Simulation summary

When CaPt2Ge2 (space group P4/nmm, No. 129) is calculated with r²SCAN (remark: not checked against measurements; the lattice has imaginary phonons at 295 K in one or more functionals), the Ca s contribution to the projected density of states at the Fermi level is 1 %, the Ca p-orbital share of the PDOS at EF is 1 %, the Ca d contribution to the projected density of states at the Fermi level is 7 %, the Pt s contribution to the projected density of states at the Fermi level is 4 %, the Pt p-orbital share of the PDOS at EF is 5 % and the Pt d contribution to the projected density of states at the Fermi level is 34 %. When YNi2Si2 (space group I4/mmm, No. 139) is calculated with r²SCAN (remark: not checked against measurements), the Y s contribution to the projected density of states at the Fermi level is 1 %, the Y d contribution to the projected density of states at the Fermi level is 22 %, the Si s contribution to the projected density of states at the Fermi level is 2 %, the Si p-orbital share of the PDOS at EF is 22 %, the Si d contribution to the projected density of states at the Fermi level is 1 % and the Ni s contribution to the projected density of states at the Fermi level is 1 %. We ran r²SCAN on Li2AgSn (space group F-43m, No. 216) (remark: not checked against measurements) and found that its Sn p-orbital share of the PDOS at EF is 72 %. We ran r²SCAN on OsAl (space group Pm-3m, No. 221) (remark: not checked against measurements) and found that its Al s contribution to the projected density of states at the Fermi level is 1 %, its Al p-orbital share of the PDOS at EF is 11 %, its Al d contribution to the projected density of states at the Fermi level is 1 %, its Os s contribution to the projected density of states at the Fermi level is 2 %, its Os p-orbital share of the PDOS at EF is 3 % and its Os d contribution to the projected density of states at the Fermi level is 83 %. We ran r²SCAN on Mo2N (space group I4_1/amd, No. 141) (remark: not checked against measurements; the lattice has imaginary phonons at 295 K in one or more functionals) and found that its Mo s contribution to the projected density of states at the Fermi level is 1 %, its Mo p-orbital share of the PDOS at EF is 2 %, its Mo d contribution to the projected density of states at the Fermi level is 89 %, its N s contribution to the projected density of states at the Fermi level is 1 % and its N p-orbital share of the PDOS at EF is 7 %. When LaCu2 (space group P6/mmm, No. 191) is calculated with r²SCAN (remark: not checked against measurements), the Cu d contribution to the projected density of states at the Fermi level is 9 %. We ran r²SCAN on Au2TiAl (space group Fm-3m, No. 225) (remark: not checked against measurements; the lattice has imaginary phonons at 295 K in one or more functionals) and found that its Ti s contribution to the projected density of states at the Fermi level is 3 %, its Ti p-orbital share of the PDOS at EF is 1 %, its Ti d contribution to the projected density of states at the Fermi level is 66 %, its Al s contribution to the projected density of states at the Fermi level is 1 %, its Al p-orbital share of the PDOS at EF is 12 % and its Au s contribution to the projected density of states at the Fermi level is 4 %. We ran r²SCAN on B11 TiCu (remark: not checked against measurements) and found that its Ti s contribution to the projected density of states at the Fermi level is 3 %, its Ti p-orbital share of the PDOS at EF is 9 %, its Ti d contribution to the projected density of states at the Fermi level is 63 %, its Cu s contribution to the projected density of states at the Fermi level is 4 %, its Cu p-orbital share of the PDOS at EF is 15 % and its Cu d contribution to the projected density of states at the Fermi level is 6 %. When CrB-type ScSi is calculated with r²SCAN (remark: not checked against measurements), the Sc s contribution to the projected density of states at the Fermi level is 2 %, the Sc p-orbital share of the PDOS at EF is 3 %, the Sc d contribution to the projected density of states at the Fermi level is 76 %, the Si s contribution to the projected density of states at the Fermi level is 1 %, the Si p-orbital share of the PDOS at EF is 15 % and the Si d contribution to the projected density of states at the Fermi level is 2 %.